DFT results

WO(P2O7) in C2/m, interstitial copper atom (Cu_i)
functional: HSE06 hybrid DFT
remark: further charges may be stable
(+2/+1) charge transition level above the VBM: 1.99 eV
(+2/+1) charge transition level below the CBM: 1.60 eV
(+1/0) charge transition level above the VBM: 3.04 eV
(+1/0) charge transition level below the CBM: 0.55 eV

anatase TiO2, aluminum on the titanium site (AlTi)
functional: HSE06 hybrid DFT
(+3/+2) charge transition level above the VBM: 0.83 eV
(+3/+2) charge transition level below the CBM: 2.84 eV

PtO2 in P63mc, O vacancy, site 2a at 0 0 0.11
functional: r2SCAN+rVV10 with HSE06 band edges
(0/-1) charge transition level above the VBM: 2.29 eV
(0/-1) charge transition level below the CBM: 0.75 eV
(-1/-2) charge transition level above the VBM: 2.90 eV
(-1/-2) charge transition level below the CBM: 0.15 eV

perovskite SrHfS3 in Pnma, Nb on Hf's site
functional: r2SCAN with HSE06 band edges
remark: further charges may be stable
(+1/0) charge transition level above the VBM: 1.52 eV
(+1/0) charge transition level below the CBM: 0.80 eV
(-1/-2) charge transition level above the VBM: 2.22 eV
(-1/-2) charge transition level below the CBM: 0.10 eV

CsErZnSe3 in Cmcm, Zr on Er's site
functional: HSE06 hybrid DFT
remark: 4f levels left out
(+1/0) charge transition level above the VBM: 1.99 eV
(+1/0) charge transition level below the CBM: 1.05 eV
(0/-1) charge transition level above the VBM: 2.92 eV
(0/-1) charge transition level below the CBM: 0.12 eV

Rb3Ac2BiS6 in C2/m, vacant bismuth site (VBi)
functional: r2SCAN+rVV10 with HSE06 band edges
(+3/+1) charge transition level above the VBM: 0.56 eV
(+3/+1) charge transition level below the CBM: 3.20 eV
(+1/-2) charge transition level above the VBM: 1.09 eV
(+1/-2) charge transition level below the CBM: 2.67 eV
(-2/-3) charge transition level above the VBM: 1.42 eV
(-2/-3) charge transition level below the CBM: 2.34 eV

monoclinic HfO2, calcium–hydrogen complex (Ca_Hf–H_i)
functional: r2SCAN meta-GGA
(-1/-3) charge transition level above the VBM: 3.77 eV

AgCuGa2Te2Se2 in C2, N on Te's site
functional: r2SCAN+rVV10 with HSE06 band edges
(0/-1) charge transition level above the VBM: 0.04 eV
(0/-1) charge transition level below the CBM: 1.15 eV

BaMgO2 in Cmcm, O vacancy, site 4a at 0 0 0
functional: r2SCAN with HSE06 band edges
remark: further charges may be stable
(+2/+1) charge transition level above the VBM: 2.38 eV
(+2/+1) charge transition level below the CBM: 2.31 eV
(+1/0) charge transition level above the VBM: 3.48 eV
(+1/0) charge transition level below the CBM: 1.20 eV

c-BN, sulfur–silicon complex (SN–SiB)
functional: r2SCAN meta-GGA
(+2/+1) charge transition level above the VBM: 3.54 eV
(+1/0) charge transition level above the VBM: 4.15 eV

K4BeP2 in R-3m, native phosphorus interstitial (P_i)
functional: HSE06 hybrid DFT
remark: further charges may be stable
(0/-1) charge transition level above the VBM: 1.60 eV
(0/-1) charge transition level below the CBM: 0.28 eV

stannite CuZn2InS4, fluorine on the sulfur site (FS)
functional: r2SCAN with HSE06 band edges
remark: further charges may be stable
(+1/-1) charge transition level above the VBM: 1.46 eV
(+1/-1) charge transition level below the CBM: 0.58 eV